DFT results

crystal & space group & method & reflectance at 450 nm [%] & reflectance at 550 nm [%] & reflectance at 633 nm [%] & reflectance at 650 nm [%] \\
\hline
Cu1 In3 Mg4 & P4/mmm & r²SCAN & 76 & 86 & 85 & 84 \\